DFT results

| Formula | Functional | Nearest-neighbour C_ads–Rh_surf distance [Å] | C–C bond length in the adsorbate [Å] | C-O bond length of the adsorbed species [Å] | O-H bond length of the adsorbed species [Å] |
|---|---|---|---|---|---|
| CCOH adsorbed on Rh(211) | rev-vdW-DF2 | 2.01 | 1.44 | 1.36 | 0.98 |